| crystal | case | method | remark | Arrhenius activation energy of desorption of the gaseous product (250 °C) [eV] | log10 of the rate constant of desorption of the gaseous product in s⁻¹ (250 °C) |
|---|---|---|---|---|---|
| a-HfO<sub>2</sub> slab with 6.7 surface OH per nm² | reaction [C4H9S]* + HfCpCl3 → Cl* + [C4H9S]Hf(C5H5)Cl2 (HfCpCl3 = trichloro(cyclopentadienyl)hafnium) at a full inhibitor layer of butanethiol (bound by BuSH + OH* → C4H9S* + H2O; 3.3 per nm²), 1.19 nm² slab cell, gas phase at 10 Pa | transition-state theory on optB88-vdW//r2SCAN+rVV10 | not checked against measurements; in the adsorbed product the ligand only bridges to the surface; one patch of a glass that a learned potential made; with estimated vibrations | 0.97 | 10.5 |